Simulation summary

| Crystal | Space group | System | Method | Remark | Surface formation energy [J/m2] |
|---|---|---|---|---|---|
| tetragonal CuIn5S8(001) | P-42m | - | DFT-r2SCAN | may be polar | 0.38 |
| orthorhombic TlAc3O6(021) | Cmc2_1 | - | DFT-r2SCAN | may be polar | 0.99 |
| tetragonal Sn4S5(211) | I4/m | - | r2SCAN+rVV10 | - | 0.30 |
| monoclinic K2Zn3O4(20-1) | C2/c | - | DFT-r2SCAN | - | 0.67 |
| hexagonal Na3Sr3GaP4(20-21) | P6_3mc | - | r2SCAN+rVV10 | may be polar | 0.78 |
| orthorhombic NbIrGe(210) | Pnma | - | DFT-r2SCAN | - | 1.94 |
| rhombohedral Cu3Sc3Te8(01-15) | R-3m | - | DFT-r2SCAN | perhaps lowered by a distortion | 0.35 |
| orthorhombic AlTi2O5(023) | Cmc2_1 | - | DFT-r2SCAN | - | 0.92 |
| orthorhombic Ca3Pd2Zn9(010) | Immm | - | DFT-r2SCAN | - | 0.95 |
| orthorhombic ScAsS(211) | Pnma | - | r2SCAN+rVV10 | - | 0.84 |
| tetragonal AgIn3As2S2(001) | P-4m2 | - | r2SCAN+rVV10 | - | 0.37 |
| YCu2Ge2 | I4/mmm | (116) surface | r2SCAN+rVV10 | - | 1.44 |